Computed values

crystal, space group, system, method, remark, result
NbAu3Zn2, P4/mmm, -, BEEF-vdW, -, density of states within about 0.2 eV of the Fermi level 0.428 states/eV per atom
monoclinic HfSn₂Te₆, No. 12, uniaxial strain ∥ [001]: -1%, LDA, doubtful, density of states within about 0.2 eV of the Fermi level 0.524 states/eV per atom
hexagonal BaNi₄O₇, No. 176, -, HSE, doubtful: it includes the strain energy of another functional's geometry, formation energy -1.29 eV/atom
tetragonal BaLaMn₂S₅, No. 123, "(001) biaxial strain, ε∥ = +1.5%, ε⊥ = 0", MACE-MPA-0 (machine-learned potential), -, "energy relative to the unstrained cell 5.362 meV/atom; mean in-plane stress, positive in tension 2.427 GPa"